{"formula": "trifluoroacetylacetone (enol) adsorbed on bare monoclinic HfO2(-111)", "case": "molecular adsorption, coverage 0.76 nm⁻²", "xc": "r2SCAN+rVV10", "remark": "at best metastable, as a reacted form is lower in r2SCAN+rVV10", "d_min(O_ads-Hf_surf) [Å]": 2.04, "d_min(C_ads-O_surf) [Å]": 1.37, "maximum adsorption-induced C–O bond length change [Å]": 0.187, "largest Δd(C-C) on adsorption [Å]": 0.123, "maximum adsorption-induced O–H bond length change [Å]": -0.067}